Ti at the Σ9 (114)[1-10] symmetric tilt grain boundary in bcc W, 1.17 solute atoms per nm² by r2SCAN (remark: this method missed its lab check) → segregation energy at the most favorable segregation site, referenced to the lowest-energy bulk W site (negative means segregation is favorable) -0.48 eV